RuOsSi3 (space group Pbcn)
functional: r2SCAN
magnetic moment: 0.00 μB per atom

MgNbCoB6 (space group Pmma)
functional: PBEsol
magnetic moment: 0.00 μB per atom

MgGa2SnN4 (space group Pmn21)
functional: r2SCAN
magnetic moment: 0.00 μB per atom

Cs4KNiO4 (space group Pbca)
functional: r²SCAN+U
remark: the magnetic order is undecided
magnetic moment: 0.00 μB per atom

SrLa7Ni4Se8S8 (space group Cm)
functional: r2SCAN
magnetic moment: 0.00 μB per atom

rock-salt TiC (space group Fm-3m)
functional: r2SCAN
magnetic moment: 0.00 μB per atom

TiMo2Sb3Te4 (space group Fmm2)
functional: r²SCAN+rVV10
magnetic moment: 0.00 μB per atom

MgAl3 (space group P4/mmm)
functional: r2SCAN
magnetic moment: 0.00 μB per atom

HfMo3O8 (space group P3m1)
functional: r2SCAN
magnetic moment: 0.00 μB per atom

HoPd2B2C (space group I4/mmm)
functional: r2SCAN
remark: 4f moments left out
magnetic moment: 0.00 μB per atom

ordered OsGe0.5Si0.5 (space group P21)
functional: r2SCAN
magnetic moment: 0.00 μB per atom

KAcS2 (space group Fd-3m)
functional: r²SCAN+rVV10
magnetic moment: 0.00 μB per atom